First-principles data

rhombohedral VS2 (vanadium(IV) sulfide) in R3m, #160, uniaxially strained by -3.6% along [1-100], zero transverse strain; rVV10; calculated band gap E_g: 0.0 eV
orthorhombic ordered In0.25Ga0.75P0.25As0.75 in Pmm2, #25; r²SCAN+D3(BJ); heat of formation: -0.4 eV atom⁻¹